Calculated properties

Q: What does PBEsol+DMFT give for Co1 Mo2 W2 (space group Cm)?
A: The theoretical band gap is 0.00 eV.

Q: What does hybrid DFT (HSE06) give for a (110)-oriented surface of Co1 Ni4 Sc5 (space group P4/mmm) (8.8 Å thick film)?
A: The theoretical band gap is 0.00 eV.

Q: What does hybrid DFT (HSE06) give for a (110)-oriented surface of Co2 Ni2 Pt1 (space group I4/mmm) (5.5 Å thick film)?
A: The theoretical band gap is 0.00 eV.

Task: estimate the hybrid DFT (HSE06) result for a (101)-oriented surface of Ni8 Sb1 (space group I4/mmm) (12.9 Å thick film).
Answer: theoretical band gap 0.00 eV

Task: estimate the DFT (r2SCAN) result for a (001)-oriented surface of orthorhombic perovskite sodium iron trifluoride (8.1 Å thick film).
Answer: theoretical band gap 0.90 eV

Task: estimate the hybrid DFT (HSE06) result for Bi2 Ge2 S2 Te3 (space group Cm).
Answer: theoretical band gap 0.79 eV

Task: estimate the HSE03 result for a (001)-oriented surface of Mo1 Si1 Zr1 (space group Pnma) (16.3 Å thick film).
Answer: theoretical band gap 0.00 eV

Q: What does HSE12s give for a slab model of the (110) surface of Al5 Cu2 Ni2 Ru1 (approximately 8 Å thick, indexed in the unit cell of the ordered structure)?
A: The theoretical band gap is 0.00 eV.

Q: What does HSE06+D3 give for a 2D form of Sb2Te3 (antimony(III) telluride) (space group P-3m1) (number of layers: 3)?
A: The theoretical band gap is 0.75 eV.
As measured, Sb2Te3 (phase not stated) has a band gap of 0.3 eV (approximate value, p-type).

Q: What does hybrid DFT (HSE06) give for BaMgCu2 (space group P63/mmc)?
A: The theoretical band gap is 0.00 eV.

Task: estimate the hybrid DFT (HSE06) result for Ba1 Cu2 Ga5 (space group Immm).
Answer: theoretical band gap 0.00 eV

Task: estimate the BEEF-vdW result for a (110)-oriented surface of Se4 Zr5 (space group I4/m) (21.9 Å thick film).
Answer: theoretical band gap 0.00 eV

Task: estimate the DFT (r2SCAN) result for the (100) surface of Cs2Te3 (space group Immm) (8.8 Å film).
Answer: theoretical band gap 0.75 eV

Task: estimate the HISS+SOC result for a (10-10)-oriented surface of Al1 Ga2 Sb3 (space group P63mc) (11.2 Å thick film).
Answer: theoretical band gap 1.13 eV

Q: What does hybrid DFT (HSE06) give for C3 Si2 Zr1 (space group Cm)?
A: The theoretical band gap is 1.15 eV.

Q: What does HISS give for a (001)-oriented surface of Cr2 Rh3 (space group I4/mmm) (9.1 Å thick film)?
A: The theoretical band gap is 0.00 eV.